- aqueous [Ru(C4H5O4)(OH)(H2O)4]⁺, octahedral, doublet, ligand bound by 1 carboxyl O, protonated at carboxyl O; ligand, in any protonation state: succinate: B3LYP-D4/C-PCM with no outer waters d(Ru–O_carboxyl) 2.048 Å, ruthenium–hydroxide bond length 1.924 Å, shortest Ru–O(water) distance 2.057 Å, longest Ru–OH2 bond length 2.133 Å
- [Ru(C2H2O2S)(H2O)4]+ (solvent: water), octahedral, doublet, ligand bound by 1 carboxyl O and 1 thiol S; ligand, in any protonation state: thioglycolate: B3LYP-D4/C-PCM with no outer waters d(Ru–O_carboxyl) 2.037 Å, bond length from Ru to the ligand's thiol S 2.223 Å, shortest Ru–O(water) distance 2.089 Å, longest Ru–OH2 bond length 2.195 Å
- [Ru(C2HO4)(H2O)5]²⁺(aq), octahedral, doublet, ligand bound by 1 carboxyl O, protonated at carboxyl O; ligand, in any protonation state: oxalate: B3LYP-D4/C-PCM with no outer waters d(Ru–O_carboxyl) 2.031 Å, shortest Ru–O(water) distance 2.035 Å, longest Ru–OH2 bond length 2.087 Å